Simulation summary

- ordered Hf0.5Zr0.5O2 (Pc), (Si_Hf + W_Hf) complex, polar orthorhombic phase, Hf and Zr in alternate (001) planes, charge 0, spin 1, about C1 symmetry, nucleus: O with 1 W at 2.08 Å, 2 Zr at 2.15 to 2.23 Å and 1 Hf at 2.24 Å, 2.08 Å from the atom with the most spin: HSE06 hybrid DFT isotropic part of the ¹⁷O hyperfine tensor 1.57 MHz, A_dip(¹⁷O) (A∥ = A_iso + 2A_dip) 1.99 MHz, integrated spin magnetization in the atom's Voronoi volume 0.064 electrons, integrated p spin density inside the atomic PAW sphere 0.013 electrons
- monoclinic ZrO2 (P21/c), Rh on Zr's site, charge 0, spin 1/2, about C1 symmetry, nucleus: O with 1 Rh at 2.08 Å and 3 Zr at 2.18 to 2.30 Å, 2.08 Å from the atom with the most spin: DD-PBE0 on HSE06 geometries isotropic part of the ¹⁷O hyperfine tensor -6.20 MHz, A_dip(¹⁷O) (A∥ = A_iso + 2A_dip) -6.88 MHz, e²qQ/h for ¹⁷O -3.67 MHz, integrated spin magnetization in the atom's Voronoi volume 0.036 electrons
- monoclinic HfO2 (P21/c), C on O's site next to Si on Hf's site, charge -1, spin 1/2, on the O site with 4 Hf at a mean 2.20 Å, about C1 symmetry, nucleus: O with 1 Si at 1.66 Å and 2 Hf at 2.06 to 2.14 Å, 2.74 Å from the atom with the most spin: PBEsol on HSE06 geometries (remark: this charge is never the stable one) isotropic part of the ¹⁷O hyperfine tensor -5.32 MHz, A_dip(¹⁷O) (A∥ = A_iso + 2A_dip) -2.37 MHz, e²qQ/h for ¹⁷O -1.99 MHz, integrated spin magnetization in the atom's Voronoi volume 0.015 electrons
- theta-Al2O3 (C2/m), (Hf_Al + N_O) complex, charge -1, spin 1/2, on the Al site with 6 O at a mean 1.93 Å and the O site with 4 Al at a mean 1.93 Å, about Cs symmetry, nucleus: O with 3 Al at 1.77 to 1.86 Å, 3.4 Å from the atom with the most spin: PBEsol on HSE06 geometries isotropic part of the ¹⁷O hyperfine tensor -41.0 MHz, A_dip(¹⁷O) (A∥ = A_iso + 2A_dip) -3.25 MHz, e²qQ/h for ¹⁷O 2.74 MHz, integrated spin magnetization in the atom's Voronoi volume 0.050 electrons